First-principles data

At the GGA-PBE level, hafnium oxide (P4_2/nmc) (remark: doubtful) shows an energy relative to the fluorite structure of -25.85 meV/atom. According to r²SCAN, anatase-type zirconia has an energy relative to the fluorite structure of -8.12 meV/atom.